Computed values

Task: estimate the DFT (PBEsol) result for the band of the rock of CH3 bonded to Si (mixed with the antisymmetric Si-C stretch of CH3 bonded to Si; motion of the slab's own bonds; the 3rd highest in wavenumber of 3 such; 2 modes per cell) at the reacting site before the step O-SiMe3* + SiH2Cl2 → O-SiH2Cl* + SiMe3Cl (earlier: SiMe3(NMe2) binds at O-H and loses NMe2 as HNMe2) on α-cristobalite SiO2(101) with a single-silanol density of 4.9 nm⁻² (simulation cell of 1.6 nm²) (remark: not checked against measurements; less sure, as it couples to atoms that were held; rough, from few k-points).
Answer: infrared intensity per cell, sum of the two in-plane polarizations 6.3 km/mol